We ran r²SCAN on amorphous In79Zn14Ga7 oxide (remark: a learned potential made the glass) and found that its static dielectric constant is 14.962.
When non-crystalline Hf–Ti–Al–Si–O (19.4 at.% Hf, 8.1 at.% Ti, 3.7 at.% Al, 2.7 at.% Si and 66 at.% O) is calculated with r²SCAN (remark: a learned potential made the glass), the static dielectric constant is 17.811.